Computed values

crystal; case; functional; remark; minimum temperature of the ALD window, scanned from 50 to 400 °C [°C]
thermal ALD of rhodium films on Rh(100) from the β-diketonate precursor Rh(acac)(CO)2 with H2O as the second reactant; doses: 10 Pa for 2 s then 100 Pa for 10 s, with 5 s purges, acac: acetylacetonate; a mean-field microkinetic model on optB88-vdW//rev-vdW-DF2 (worse than guessing on published processes); "this model missed its lab check; the model has no sink for the precursor's carbon, so any that stays limits growth; saturation is unsure, as dense layers rebuild the surface"; 200